We ran r²SCAN molecular dynamics on one impact of a neutral 25 eV Ar atom on (100) surface of silicon, initially bare with p(2×2) buckled dimers, after addition of 10.2 chlorine atoms per square nanometer (incident along the normal, on a line that passes 1.55 Å from Cl 0.7 Å below the top and 1.81 Å from Cl 1.9 Å below the top, slab at 0 K, depths below the host's highest atom, negative above it) (remark: one trajectory, not a mean) and found that its projectile kinetic energy at 40.9 fs is 11.11 eV, its projectile kinetic energy at 90.7 fs is 7.08 eV, its projectile kinetic energy at 196.8 fs is 1.96 eV, its projectile kinetic energy at 340.8 fs is 1.89 eV and its projectile kinetic energy at 445.8 fs is 2.10 eV.